Crystal  Space group  System  Theory  Remark  Result
orthorhombic ordered CsI0.5Br0.5  Pmmm  3 + 3 superlattice  PBE+D3(BJ)  -  hole effective mass (harmonic mean over directions) 0.996 m₀
trigonal Al3AsSb2  P3m1  -  DFT (PBE)  -  hole effective mass (harmonic mean over directions) 0.167 m₀
cubic ordered BaTe0.25Se0.75  Pm-3m  -  DFT (PBE)  -  hole effective mass (harmonic mean over directions) 0.428 m₀
trigonal ordered Hf0.5Zr0.5SnS2Se2  P3m1  2 + 2 superlattice  DFT (LDA)  -  hole effective mass (harmonic mean over directions) 0.614 m₀
monoclinic LiAsSe2  Cm  -  DFT (PBEsol)  -  hole effective mass (harmonic mean over directions) 0.253 m₀
SiGeN2O  Cm  1 + 1 superlattice  RPBE  doubtful  hole effective mass (harmonic mean over directions) 2.646 m₀
trigonal InBN2  P3m1  -  PW91  -  hole effective mass (harmonic mean over directions) 0.330 m₀; ω_max(Γ) of the simulation cell 1120 cm^-1
tetragonal InNaSe2  I-42d  -  DFT (PBEsol)  -  hole effective mass (harmonic mean over directions) 0.469 m₀
monoclinic AlGaO3  Cm  -  optB86b-vdW  -  hole effective mass (harmonic mean over directions) 3.810 m₀
tetragonal ordered SrMg0.5Zn0.5F4  P4/mmm  2 + 2 superlattice  DFT (PBEsol)  -  hole effective mass (harmonic mean over directions) 2.027 m₀
Al2SbAs  Pmc21  1 + 1 superlattice  DFT (PBE)  -  hole effective mass (harmonic mean over directions) 0.227 m₀
orthorhombic ordered Rb0.5K0.5NbO3  Pma2  2 + 2 superlattice  DFT (PBEsol)  doubtful  hole effective mass (harmonic mean over directions) 1.609 m₀
orthorhombic ordered SnS0.5Se0.5  Pmn2_1  -  rVV10  -  hole effective mass (harmonic mean over directions) 0.297 m₀
trigonal ordered Ga0.5Al0.5As  P3m1  -  DFT (PBEsol)  -  hole effective mass (harmonic mean over directions) 0.161 m₀
monoclinic ordered Ga0.5Al0.5Sb0.5As0.5  Cm  4 + 4 superlattice  DFT (PBEsol)  -  hole effective mass (harmonic mean over directions) 0.114 m₀
Ruddlesden–Popper Ta2SrLi2O7  I4/mmm  -  revPBE  -  hole effective mass (harmonic mean over directions) 1.545 m₀